First-principles data

Q: What does r2SCAN+SOC give for holes in SnGeO3 (space group R-3)?
A: The max. power factor/τ (Seebeck magnitude ≥ 100 μV/K, T = 900 K) is 15 ×10¹⁰ W/(m K² s).

Task: estimate the r2SCAN+SOC result for holes in Pd5SnSi (space group P4/mmm) (remark: The undoped crystal's own electrons and holes change the coefficient by 10 μV/K or more up to 10²⁰ per cm³ at 300 K, up to 10²¹ at 600 K and up to 10²¹ at 900 K, and the second set's often at heavier doping and lower temperature too. Those values hang on the overlap, and on giving electrons and holes the same relaxation time).
Answer: max. power factor/τ (T = 300 K) 1.6 ×10¹⁰ W/(m K² s), max. power factor/τ (T = 600 K) 5.3 ×10¹⁰ W/(m K² s) and max. power factor/τ (T = 900 K) 9.2 ×10¹⁰ W/(m K² s)

Q: What does HSE06+SOC give for mobile holes (h⁺) in orthorhombic GeAs2 (space group #55)?
A: The max. power factor/τ (T = 300 K) is 11 ×10¹⁰ W/(m K² s), the max. power factor/τ (T = 600 K) is 21 ×10¹⁰ W/(m K² s) and the max. power factor/τ (T = 900 K) is 27 ×10¹⁰ W/(m K² s).

Q: What does HSE06+SOC give for electrons in the conduction band of monoclinic MgGa4O7 (space group #15)?
A: The max. power factor/τ (T = 300 K) is 2.4 ×10¹⁰ W/(m K² s), the max. power factor/τ (T = 600 K) is 6.7 ×10¹⁰ W/(m K² s) and the max. power factor/τ (T = 900 K) is 12 ×10¹⁰ W/(m K² s).

Task: estimate the r2SCAN+SOC result for electrons in the conduction band of simmonsite Na2LiAlF6.
Answer: max. power factor/τ (T = 300 K) 3.2 ×10¹⁰ W/(m K² s), max. power factor/τ (T = 600 K) 9.0 ×10¹⁰ W/(m K² s) and max. power factor/τ (T = 900 K) 16 ×10¹⁰ W/(m K² s)

Q: What does HSE06+SOC give for holes in Cu2HgSnTe3Se (space group Cm)?
A: The max. power factor/τ (Seebeck magnitude ≥ 100 μV/K, T = 300 K) is 3.8 ×10¹⁰ W/(m K² s) and the max. power factor/τ (Seebeck magnitude ≥ 100 μV/K, T = 600 K) is 18 ×10¹⁰ W/(m K² s).

Task: estimate the HSE06+SOC result for mobile holes (h⁺) in tetragonal Sr6N2Te3 (space group #139).
Answer: max. power factor/τ (T = 300 K) 12 ×10¹⁰ W/(m K² s), max. power factor/τ (T = 600 K) 27 ×10¹⁰ W/(m K² s) and max. power factor/τ (T = 900 K) 41 ×10¹⁰ W/(m K² s)

Q: What does r2SCAN+SOC give for electrons in the conduction band of triclinic C6H6CdINO3 (space group #2) (remark: The electrons are so heavy that they may hop rather than move in bands, which the calculation assumes)?
A: The max. power factor/τ (T = 300 K) is 4.4 ×10¹⁰ W/(m K² s), the max. power factor/τ (T = 600 K) is 4.2 ×10¹⁰ W/(m K² s) and the max. power factor/τ (T = 900 K) is 4.0 ×10¹⁰ W/(m K² s).

Q: What does r2SCAN+SOC give for mobile holes (h⁺) in monoclinic Mg3SeS2 (space group #9)?
A: The max. power factor/τ (T = 300 K) is 13 ×10¹⁰ W/(m K² s), the max. power factor/τ (T = 600 K) is 24 ×10¹⁰ W/(m K² s) and the max. power factor/τ (T = 900 K) is 30 ×10¹⁰ W/(m K² s).

Task: estimate the r2SCAN+SOC result for electrons in HgCd4O5 (space group C2/m) (remark: The undoped crystal's own electrons and holes change the coefficient by 10 μV/K or more up to 10²⁰ per cm³ at 300 K, up to 10²⁰ at 600 K and up to 10²⁰ at 900 K, and the second set's often at heavier doping and lower temperature too. Those values, of which some even have their sign reversed, hang on the overlap, and on giving electrons and holes the same relaxation time. r2SCAN can close a real gap).
Answer: max. power factor/τ (T = 300 K) 0.56 ×10¹⁰ W/(m K² s), max. power factor/τ (T = 600 K) 2.1 ×10¹⁰ W/(m K² s) and max. power factor/τ (T = 900 K) 4.3 ×10¹⁰ W/(m K² s)

Q: What does HSE06+SOC give for electrons in the conduction band of orthorhombic CaZnO2 (space group #62)?
A: The max. power factor/τ (T = 300 K) is 2.5 ×10¹⁰ W/(m K² s), the max. power factor/τ (T = 600 K) is 6.9 ×10¹⁰ W/(m K² s) and the max. power factor/τ (T = 900 K) is 12 ×10¹⁰ W/(m K² s).

Q: What does r2SCAN+U+SOC give for electrons in the conduction band of monoclinic Ca2W3O8 (space group #8)?
A: The max. power factor/τ (T = 300 K) is 15 ×10¹⁰ W/(m K² s), the max. power factor/τ (T = 600 K) is 20 ×10¹⁰ W/(m K² s) and the max. power factor/τ (T = 900 K) is 19 ×10¹⁰ W/(m K² s).

Q: What does HSE06+SOC give for mobile holes (h⁺) in tetragonal LaZnSbO (space group #129)?
A: The max. power factor/τ (Seebeck magnitude ≥ 100 μV/K, T = 300 K) is 4.7 ×10¹⁰ W/(m K² s) and the max. power factor/τ (Seebeck magnitude ≥ 100 μV/K, T = 600 K) is 24 ×10¹⁰ W/(m K² s).

Q: What does r2SCAN+SOC give for electrons in the conduction band of hexagonal LiBrO4·3H2O (space group #186)?
A: The max. power factor/τ (T = 300 K) is 3.7 ×10¹⁰ W/(m K² s), the max. power factor/τ (T = 600 K) is 9.3 ×10¹⁰ W/(m K² s) and the max. power factor/τ (T = 900 K) is 14 ×10¹⁰ W/(m K² s).

Q: What does r2SCAN+SOC give for mobile holes (h⁺) in orthorhombic La2SnO5 (space group #62) (remark: The holes are so heavy that they may hop rather than move in bands, which the calculation assumes)?
A: The max. power factor/τ (T = 300 K) is 8.7 ×10¹⁰ W/(m K² s), the max. power factor/τ (T = 600 K) is 9.8 ×10¹⁰ W/(m K² s) and the max. power factor/τ (T = 900 K) is 10 ×10¹⁰ W/(m K² s).

Task: estimate the HSE06+SOC result for electrons in the conduction band of triclinic ZnInGaTeS3 (space group #1).
Answer: max. power factor/τ (T = 300 K) 2.1 ×10¹⁰ W/(m K² s), max. power factor/τ (T = 600 K) 8.3 ×10¹⁰ W/(m K² s) and max. power factor/τ (T = 900 K) 18 ×10¹⁰ W/(m K² s)

Task: estimate the r2SCAN+SOC result for mobile holes (h⁺) in monoclinic NbSeCl3 (space group #13) (remark: The undoped crystal's own electrons and holes change the coefficient by 10 μV/K or more up to 10¹⁹ per cm³ at 900 K, and the second set's often at heavier doping and lower temperature too. Those values hang on the gap, and on giving electrons and holes the same relaxation time. r2SCAN usually makes a gap too narrow. HSE06 gives these bands a gap of 1.81 eV).
Answer: max. power factor/τ (T = 300 K) 4.7 ×10¹⁰ W/(m K² s), max. power factor/τ (T = 600 K) 7.5 ×10¹⁰ W/(m K² s) and max. power factor/τ (T = 900 K) 7.3 ×10¹⁰ W/(m K² s)

Q: What does HSE06+SOC give for electrons in the conduction band of orthorhombic LuScO3 (space group #62)?
A: The max. power factor/τ (T = 300 K) is 16 ×10¹⁰ W/(m K² s), the max. power factor/τ (T = 600 K) is 38 ×10¹⁰ W/(m K² s) and the max. power factor/τ (T = 900 K) is 45 ×10¹⁰ W/(m K² s).

Q: What does HSE06+SOC give for mobile holes (h⁺) in rhombohedral GeP3 (space group #166)?
A: The max. power factor/τ (T = 300 K) is 0.25 ×10¹⁰ W/(m K² s), the max. power factor/τ (T = 600 K) is 1.1 ×10¹⁰ W/(m K² s) and the max. power factor/τ (T = 900 K) is 2.5 ×10¹⁰ W/(m K² s).

Q: What does r2SCAN+SOC give for electrons in the conduction band of tetragonal Cd2SeS (space group #122)?
A: The max. power factor/τ (T = 300 K) is 1.4 ×10¹⁰ W/(m K² s), the max. power factor/τ (T = 600 K) is 3.8 ×10¹⁰ W/(m K² s) and the max. power factor/τ (T = 900 K) is 6.9 ×10¹⁰ W/(m K² s).

Q: What does r2SCAN+SOC give for electrons in the conduction band of trigonal Ba3Te2Se (space group #164)?
A: The max. power factor/τ (T = 300 K) is 10 ×10¹⁰ W/(m K² s), the max. power factor/τ (T = 600 K) is 29 ×10¹⁰ W/(m K² s) and the max. power factor/τ (T = 900 K) is 50 ×10¹⁰ W/(m K² s).

Task: estimate the HSE06+SOC result for electrons in TlAgSe (space group Pnma).
Answer: max. power factor/τ (Seebeck magnitude ≥ 100 μV/K, T = 300 K) 8.1 ×10¹⁰ W/(m K² s) and max. power factor/τ (Seebeck magnitude ≥ 100 μV/K, T = 600 K) 28 ×10¹⁰ W/(m K² s)

Task: estimate the HSE06+SOC result for electrons in the conduction band of cubic AgI (space group #216).
Answer: max. power factor/τ (T = 300 K) 1.9 ×10¹⁰ W/(m K² s), max. power factor/τ (T = 600 K) 5.1 ×10¹⁰ W/(m K² s) and max. power factor/τ (T = 900 K) 9.1 ×10¹⁰ W/(m K² s)

Task: estimate the r2SCAN+SOC result for electrons in the conduction band of orthorhombic Ag2AuPS4 (space group #42).
Answer: max. power factor/τ (Seebeck magnitude ≥ 100 μV/K, T = 300 K) 2.8 ×10¹⁰ W/(m K² s) and max. power factor/τ (Seebeck magnitude ≥ 100 μV/K, T = 600 K) 31 ×10¹⁰ W/(m K² s)